1. Si, nearest-neighbor Zn_Si–Cu_i pair, charge +1, spin 1, about C3v symmetry, nucleus: Si with 4 Si at 2.35 Å, 3.83 Å from the atom with the most spin, mean of 3 alike: DD-PBE0 on HSE06 geometries (remark: the ground state is unsure; probably depends on the cell's size; the isotropic part lacks core polarization) isotropic ²⁹Si hyperfine coupling a -4.43 MHz, axial ²⁹Si hyperfine coupling b (A∥ = a + 2b) -2.26 MHz
2. 4H-CSi [#186], nearest-neighbor Cl_C–O_i pair, 4H polytype, charge 0, spin 1/2, on the quasi-cubic site of C, about Cs symmetry, nucleus: Si with 3 C at 1.85 Å, 1 Cl at 2.21 Å and 2 Si at 2.59 Å, with the most spin: HSE06 (remark: the isotropic part lacks core polarization) isotropic ²⁹Si hyperfine coupling a -177 MHz, axial ²⁹Si hyperfine coupling b (A∥ = a + 2b) -46.1 MHz
3. β-N4Si3 [#176], nearest-neighbor V_N–H_i pair, charge -3, spin 1/2, on the N site with 3 Si at a mean 1.74 Å, about Cs symmetry, nucleus: Si with 1 H at 1.57 Å, 3 N at 1.96 to 2.06 Å and 2 Si at 2.38 Å, with the most spin: DD-PBE0 on HSE06 geometries (remark: the isotropic part lacks core polarization) isotropic ²⁹Si hyperfine coupling a -813 MHz, axial ²⁹Si hyperfine coupling b (A∥ = a + 2b) -8.30 MHz
4. alpha-quartz O2Si, point defect Cu_Si, charge +1, spin 2, about C2 symmetry, nucleus: Si with 4 O at 1.59 to 1.69 Å, 3.36 Å from the atom with the most spin, mean of 2 alike: DD-PBE0 on HSE06 geometries (remark: a lower, rearranged state exists; the isotropic part lacks core polarization) isotropic ²⁹Si hyperfine coupling a 8.64 MHz, axial ²⁹Si hyperfine coupling b (A∥ = a + 2b) -0.33 MHz
5. N2OSi2 [#36], point defect O_N, charge 0, spin 1/2, about C1 symmetry, nucleus: Si with 1 O at 1.62 Å and 2 N at 1.75 Å, with the most spin: PBEsol on HSE06 geometries (remark: this charge is never the stable one; the isotropic part lacks core polarization) isotropic ²⁹Si hyperfine coupling a -946 MHz, axial ²⁹Si hyperfine coupling b (A∥ = a + 2b) -55.6 MHz